DFT results

Q: What does r²SCAN give for YSc2Se4 (space group P2/m)?
A: The bandwidth of hyperbolic dispersion is 0.12 eV and the avg. Im ε_inter for λ from 800 to 2500 nm is 0.62.